hexagonal LiI [P63mc] / r²SCAN's bands fitted to HSE06's (with spin-orbit coupling) / band-gap energy of the bands employed, from HSE06 with spin-orbit coupling (SOC): 5.12 eV
tetragonal Li2SrGeTe4 [I-42m] / r²SCAN's bands fitted to HSE06's (with spin-orbit coupling) / band-gap energy of the bands employed, from HSE06 with spin-orbit coupling (SOC): 0.76 eV
B3 MgTe / r²SCAN's bands fitted to HSE06's (with spin-orbit coupling) / band-gap energy of the bands employed, from HSE06 with spin-orbit coupling (SOC): 3.05 eV
tetragonal AgBe2GaTe4 [I-42m] / r²SCAN's bands fitted to HSE06's (with spin-orbit coupling) / band-gap energy of the bands employed, from HSE06 with spin-orbit coupling (SOC): 1.40 eV
monoclinic Na2MgSiO4 [Pc] / r²SCAN's bands fitted to HSE06's (with spin-orbit coupling) / band-gap energy of the bands employed, from HSE06 with spin-orbit coupling (SOC): 5.66 eV
monoclinic In4Se3S [Cm], temperature: 600, bands: hse06, carriers: holes, doping: 19 / r²SCAN's bands fitted to HSE06's (with spin-orbit coupling) / band-gap energy of the bands employed, from HSE06 with spin-orbit coupling (SOC): 1.27 eV
tetragonal ZnSiSb2 [I-42d] / r²SCAN's bands fitted to HSE06's (with spin-orbit coupling) / band-gap energy of the bands employed, from HSE06 with spin-orbit coupling (SOC): 1.02 eV
α-Zn2V2O7 / r²SCAN's bands fitted to HSE06's (with spin-orbit coupling) / band-gap energy of the bands employed, from HSE06 with spin-orbit coupling (SOC): 4.04 eV
tetragonal PbLa2Te4 [I-42d] / r²SCAN's bands fitted to HSE06's (with spin-orbit coupling) / band-gap energy of the bands employed, from HSE06 with spin-orbit coupling (SOC): 1.29 eV
CdZnSeS [R3m] / r²SCAN's bands fitted to HSE06's (with spin-orbit coupling) / band-gap energy of the bands employed, from HSE06 with spin-orbit coupling (SOC): 2.20 eV
orthorhombic ScGaO3 [Pnma] / r²SCAN's bands fitted to HSE06's (with spin-orbit coupling) / band-gap energy of the bands employed, from HSE06 with spin-orbit coupling (SOC): 6.22 eV
monoclinic PSe2 [P21] / r²SCAN's bands fitted to HSE06's (with spin-orbit coupling) / band-gap energy of the bands employed, from HSE06 with spin-orbit coupling (SOC): 1.64 eV